DFT results

At the r²SCAN + SOC level, electron carriers in SnGeS3 (space group P2_1/c, #14) shows a highest power factor over relaxation time (with a coefficient of at least 100 microvolt per K, 300 K) of 12 ×10¹⁰ W/(m K² s).

At the r²SCAN + SOC level, electron carriers in Ge3Te2Se (space group P-3m1, #164) (remark: The undoped crystal's own electrons and holes change the coefficient by 10 μV/K or more up to 10¹⁸ per cm³ at 300 K, up to 10¹⁹ at 600 K and up to 10²⁰ at 900 K, and the second set's often at heavier doping and lower temperature too. Those values, of which some even have their sign reversed, hang on the gap, and on giving electrons and holes the same relaxation time. r2SCAN usually makes a gap too narrow. HSE06 gives these bands a gap of 0.29 eV) shows a highest power factor over relaxation time (900 K) of 470 ×10¹⁰ W/(m K² s).

According to r²SCAN + SOC, holes in TlBa2(OH)7 (space group C2/c, #15) (remark: The holes are so heavy that they may hop rather than move in bands, which the calculation assumes) has a highest power factor over relaxation time (300 K) of 6.6 ×10¹⁰ W/(m K² s), a highest power factor over relaxation time (600 K) of 6.3 ×10¹⁰ W/(m K² s) and a highest power factor over relaxation time (900 K) of 5.7 ×10¹⁰ W/(m K² s).

According to r²SCAN + SOC, electron carriers in Sr2SnBiP (strontium tin bismuth phosphide) (space group P2_1/m, #11) (remark: The undoped crystal's own electrons and holes change the coefficient by 10 μV/K or more up to 10¹⁸ per cm³ at 600 K and up to 10¹⁹ at 900 K, and the second set's often at heavier doping and lower temperature too. Those values hang on the gap, and on giving electrons and holes the same relaxation time. r2SCAN usually makes a gap too narrow. HSE06 gives these bands a gap of 0.40 eV) has a highest power factor over relaxation time (with a coefficient of at least 100 microvolt per K, 900 K) of 32 ×10¹⁰ W/(m K² s).

According to HSE06 + SOC, holes in Ba3SrSi2 (barium strontium silicide) (space group Pmc2_1, #26) has a highest power factor over relaxation time (300 K) of 8.1 ×10¹⁰ W/(m K² s) and a highest power factor over relaxation time (600 K) of 20 ×10¹⁰ W/(m K² s).

According to HSE06 + SOC, holes in HgInPSe (space group R3m, #160) has a highest power factor over relaxation time (with a coefficient of at least 100 microvolt per K, 300 K) of 6.2 ×10¹⁰ W/(m K² s) and a highest power factor over relaxation time (with a coefficient of at least 100 microvolt per K, 600 K) of 24 ×10¹⁰ W/(m K² s).

According to HSE06 + SOC, holes in Ba3Te2S (space group P-3m1, #164) has a highest power factor over relaxation time (with a coefficient of at least 100 microvolt per K, 300 K) of 2.9 ×10¹⁰ W/(m K² s).

According to HSE06 + SOC, holes in Sr2InNbO6 (strontium indium niobium oxide) (space group P2_1/c, #14) has a highest power factor over relaxation time (300 K) of 26 ×10¹⁰ W/(m K² s), a highest power factor over relaxation time (600 K) of 34 ×10¹⁰ W/(m K² s) and a highest power factor over relaxation time (900 K) of 36 ×10¹⁰ W/(m K² s).

At the r²SCAN + SOC level, electron carriers in SrSn3Te4 (strontium tin telluride) (space group P4/mmm, #123) (remark: The undoped crystal's own electrons and holes change the coefficient by 10 μV/K or more up to 10¹⁹ per cm³ at 600 K and up to 10¹⁹ at 900 K, and the second set's often at heavier doping and lower temperature too. Those values, of which some even have their sign reversed, hang on the gap, and on giving electrons and holes the same relaxation time. r2SCAN usually makes a gap too narrow. HSE06 gives these bands a gap of 0.29 eV) shows a highest power factor over relaxation time (300 K) of 23 ×10¹⁰ W/(m K² s), a highest power factor over relaxation time (600 K) of 85 ×10¹⁰ W/(m K² s) and a highest power factor over relaxation time (900 K) of 170 ×10¹⁰ W/(m K² s).

At the r²SCAN + SOC level, holes in Sr2Zn2Sb2O (space group P6_3/mmc, #194) (remark: The undoped crystal's own electrons and holes change the coefficient by 10 μV/K or more up to 10¹⁸ per cm³ at 900 K, and the second set's often at heavier doping and lower temperature too. Those values hang on the gap, and on giving electrons and holes the same relaxation time. r2SCAN usually makes a gap too narrow. HSE06 gives these bands a gap of 0.94 eV) shows a highest power factor over relaxation time (with a coefficient of at least 100 microvolt per K, 900 K) of 14 ×10¹⁰ W/(m K² s).

According to HSE06 + SOC, holes in Ba(IO3)2 (space group C2/c, #15) has a highest power factor over relaxation time (300 K) of 12 ×10¹⁰ W/(m K² s), a highest power factor over relaxation time (600 K) of 24 ×10¹⁰ W/(m K² s) and a highest power factor over relaxation time (900 K) of 28 ×10¹⁰ W/(m K² s).

According to HSE06 + SOC, electron carriers in LaCuOSe (space group P4/nmm, #129) has a highest power factor over relaxation time (with a coefficient of at least 100 microvolt per K, 600 K) of 22 ×10¹⁰ W/(m K² s).

According to HSE06 + SOC, electron carriers in YAgO2 (yttrium silver oxide) (space group P6_3/mmc, #194) has a highest power factor over relaxation time (900 K) of 21 ×10¹⁰ W/(m K² s).

According to r²SCAN + SOC, holes in Tl3SbS4 (space group P-1, #2) has a highest power factor over relaxation time (900 K) of 27 ×10¹⁰ W/(m K² s).

At the r²SCAN + SOC level, electrons in BaCaPb (space group Pnma) (remark: The undoped crystal's own electrons and holes change the coefficient by 10 μV/K or more up to 10¹⁹ per cm³ at 600 K and up to 10²⁰ at 900 K, and the second set's often at heavier doping and lower temperature too. Those values hang on the gap, and on giving electrons and holes the same relaxation time. r2SCAN usually makes a gap too narrow) shows a highest power factor over relaxation time (300 K) of 7.8 ×10¹⁰ W/(m K² s).

According to r²SCAN + SOC, holes in hexagonal GaTe (remark: The undoped crystal's own electrons and holes change the coefficient by 10 μV/K or more up to 10¹⁸ per cm³ at 600 K and up to 10¹⁹ at 900 K, and the second set's often at heavier doping and lower temperature too. Those values hang on the gap, and on giving electrons and holes the same relaxation time. r2SCAN usually makes a gap too narrow. HSE06 gives these bands a gap of 0.78 eV) has a highest power factor over relaxation time (900 K) of 15 ×10¹⁰ W/(m K² s).

According to r²SCAN + SOC, electron carriers in La4N2S3 (space group Pnnm, #58) has a highest power factor over relaxation time (with a coefficient of at least 100 microvolt per K, 300 K) of 5.4 ×10¹⁰ W/(m K² s).

At the HSE06 + SOC level, holes in Cu2ZnGeSe2S2 (space group Fmm2, #42) shows a highest power factor over relaxation time (300 K) of 13 ×10¹⁰ W/(m K² s), a highest power factor over relaxation time (600 K) of 43 ×10¹⁰ W/(m K² s) and a highest power factor over relaxation time (900 K) of 74 ×10¹⁰ W/(m K² s).

According to r²SCAN + SOC, holes in 4H-Ge (space group P63/mmc) (remark: The undoped crystal's own electrons and holes change the coefficient by 10 μV/K or more up to 10¹⁸ per cm³ at 300 K, up to 10¹⁹ at 600 K and up to 10²⁰ at 900 K, and the second set's often at heavier doping and lower temperature too. Those values, of which some even have their sign reversed, hang on the gap, and on giving electrons and holes the same relaxation time. r2SCAN usually makes a gap too narrow. HSE06 gives these bands a gap of 0.53 eV) has a highest power factor over relaxation time (with a coefficient of at least 100 microvolt per K, 900 K) of 25 ×10¹⁰ W/(m K² s).

At the HSE06 + SOC level, holes in SrBr2 (strontium bromide) (space group Pnma, #62) shows a highest power factor over relaxation time (600 K) of 20 ×10¹⁰ W/(m K² s) and a highest power factor over relaxation time (900 K) of 23 ×10¹⁰ W/(m K² s).

According to HSE06 + SOC, electron carriers in Ba2B10O17 (space group P-1, #2) has a highest power factor over relaxation time (600 K) of 4.8 ×10¹⁰ W/(m K² s) and a highest power factor over relaxation time (900 K) of 6.5 ×10¹⁰ W/(m K² s).

According to r²SCAN + SOC, electron carriers in ReO2F3 (space group P2_1/c, #14) (remark: The electrons are so heavy that they may hop rather than move in bands, which the calculation assumes) has a highest power factor over relaxation time (300 K) of 3.6 ×10¹⁰ W/(m K² s), a highest power factor over relaxation time (600 K) of 3.3 ×10¹⁰ W/(m K² s) and a highest power factor over relaxation time (900 K) of 3.0 ×10¹⁰ W/(m K² s).

At the r²SCAN + SOC level, holes in Zn2In2S5 (zinc indium sulfide) (space group P6_3mc, #186) (remark: The undoped crystal's own electrons and holes change the coefficient by 10 μV/K or more up to 10¹⁹ per cm³ at 600 K and up to 10¹⁹ at 900 K, and the second set's often at heavier doping and lower temperature too. Those values, of which some even have their sign reversed, hang on the gap, and on giving electrons and holes the same relaxation time. r2SCAN usually makes a gap too narrow. HSE06 gives these bands a gap of 0.85 eV) shows a highest power factor over relaxation time (300 K) of 8.1 ×10¹⁰ W/(m K² s) and a highest power factor over relaxation time (600 K) of 16 ×10¹⁰ W/(m K² s).

At the HSE06 + SOC level, holes in Ba6Hf5S16 (space group I4/mmm) shows a highest power factor over relaxation time (300 K) of 14 ×10¹⁰ W/(m K² s), a highest power factor over relaxation time (600 K) of 26 ×10¹⁰ W/(m K² s) and a highest power factor over relaxation time (900 K) of 39 ×10¹⁰ W/(m K² s).

At the r²SCAN + SOC level, holes in LiYSiO4 (space group P2_1/c, #14) shows a highest power factor over relaxation time (600 K) of 11 ×10¹⁰ W/(m K² s) and a highest power factor over relaxation time (900 K) of 14 ×10¹⁰ W/(m K² s).

At the HSE06 + SOC level, holes in Sb4O5Cl2 (space group P21/c) shows a highest power factor over relaxation time (300 K) of 7.7 ×10¹⁰ W/(m K² s), a highest power factor over relaxation time (600 K) of 18 ×10¹⁰ W/(m K² s) and a highest power factor over relaxation time (900 K) of 29 ×10¹⁰ W/(m K² s).

At the HSE06 + SOC level, holes in V2MoO8 (space group C2/m) shows a highest power factor over relaxation time (300 K) of 19 ×10¹⁰ W/(m K² s), a highest power factor over relaxation time (600 K) of 40 ×10¹⁰ W/(m K² s) and a highest power factor over relaxation time (900 K) of 55 ×10¹⁰ W/(m K² s).

At the HSE06 + SOC level, electron carriers in WMoS4 (tungsten molybdenum sulfide) (space group P-3m1, #164) shows a highest power factor over relaxation time (300 K) of 13 ×10¹⁰ W/(m K² s), a highest power factor over relaxation time (600 K) of 35 ×10¹⁰ W/(m K² s) and a highest power factor over relaxation time (900 K) of 56 ×10¹⁰ W/(m K² s).

According to r²SCAN + SOC, electron carriers in CaIn2P2 (calcium indium phosphide) (space group R-3m, #166) (remark: The undoped crystal's own electrons and holes change the coefficient by 10 μV/K or more up to 10¹⁸ per cm³ at 900 K, and the second set's often at heavier doping and lower temperature too. Those values hang on the gap, and on giving electrons and holes the same relaxation time. r2SCAN usually makes a gap too narrow. HSE06 gives these bands a gap of 1.12 eV) has a highest power factor over relaxation time (300 K) of 18 ×10¹⁰ W/(m K² s), a highest power factor over relaxation time (600 K) of 52 ×10¹⁰ W/(m K² s) and a highest power factor over relaxation time (900 K) of 88 ×10¹⁰ W/(m K² s).

At the r²SCAN + SOC level, holes in Cd(CH4N2S)2(SCN)2 (space group P-1, #2) (remark: The holes are so heavy that they may hop rather than move in bands, which the calculation assumes) shows a highest power factor over relaxation time (300 K) of 11 ×10¹⁰ W/(m K² s) and a highest power factor over relaxation time (900 K) of 17 ×10¹⁰ W/(m K² s).

At the HSE06 + SOC level, holes in two-layer pseudowollastonite (CaSiO3) shows a highest power factor over relaxation time (300 K) of 11 ×10¹⁰ W/(m K² s), a highest power factor over relaxation time (600 K) of 17 ×10¹⁰ W/(m K² s) and a highest power factor over relaxation time (900 K) of 18 ×10¹⁰ W/(m K² s).

According to HSE, holes in antiperovskite Dy3AlC has a highest power factor over relaxation time (300 K) of 6.1 ×10¹⁰ W/(m K² s), a highest power factor over relaxation time (600 K) of 21 ×10¹⁰ W/(m K² s) and a highest power factor over relaxation time (900 K) of 30 ×10¹⁰ W/(m K² s).